First-principles data

Within DFT-r2SCAN, the (010) surface of Rb2Ag(SCN)3 in P21/c (ending in Rb over N, from the bulk band edges) is found to have an ionization energy of 5.23 eV.